Simulation summary

According to r²SCAN+rVV10, a cubic KBr(100)/orthorhombic K2PtS2(001) junction has a work of separation of 0.317 J/m², a shortest distance across of 3.18 Å and an interface dipole of 1.38 eV.
At the r²SCAN+rVV10 level, a HfSe2/MoxW1−xTe2 (x = 0.5) van der Waals heterostructure shows a binding energy of 15.5 meV/Å², a spacing of 3.66 Å and an interface dipole of 0.131 eV.
According to DFT (r2SCAN), Y3CoNi2Al3 [P-62m] has a shear modulus of 33 GPa and a Young's modulus of 89 GPa.
At the a fit to the RPA's screening (on r²SCAN's bands) level, LuScO3 [P63cm] shows an inverse range of the screening of 1.44 Å⁻¹.
At the r²SCAN+rVV10 level, a tetragonal FePd(100)/cubic ZnS(110) junction (remark: this method failed a lab check: work of separation) shows a work of separation of 1.58 J/m².
At the r²SCAN+rVV10 level, an orthorhombic CaCl2(010)/orthorhombic Zn2SnO4(100) [spinel (110)] junction shows a work of separation of 1.04 J/m², a shortest distance across of 2.21 Å and an interface dipole of 2.31 eV.
At the r²SCAN+rVV10 with HSE06 band edges level, I4/mmm Sr3Ti2O7(001) on Fm-3m MgO(100) shows a valence offset (film less substrate) of 0.856 eV and a conduction offset (film less substrate) of -2.38 eV.
According to r²SCAN+rVV10 with HSE06 band edges, Fm-3m LiF(100) on P-43m Cu3TaSe4(100) has a valence offset (film less substrate) of -4.57 eV and a conduction offset (film less substrate) of 4.88 eV.
At the r²SCAN+rVV10 level, a face-centered cubic Ag(111)/hexagonal Li3P(10-10) junction shows a shortest distance across of 2.42 Å and an interface dipole of 2.28 eV.
According to r²SCAN+rVV10, a fcc Rh(111)/tetragonal MnIr(101) junction has a work of separation of 5.19 J/m², a shortest distance across of 2.66 Å and a contact potential of 0.246 eV.
At the r²SCAN+rVV10 level, an orthorhombic YSi(001)/orthorhombic SrSnO3(001) junction shows a shortest distance across of 1.71 Å and an interface dipole of -0.500 eV.
At the r²SCAN+rVV10 level, a rhombohedral AlF3(01-12)/tetragonal HfO2(100) junction shows a work of separation of 0.588 J/m², a shortest distance across of 2.18 Å and an interface dipole of -0.638 eV.